With TASK, we obtain for a neutral In vacancy defect (VIn) (site 1 of 3) in InTe [C2/m] (cell size N_atoms = 36) (remark: doubtful) a net μ_spin per cell of 0.500 Bohr magnetons and a maximum atom-resolved spin moment of 0.070 Bohr magnetons.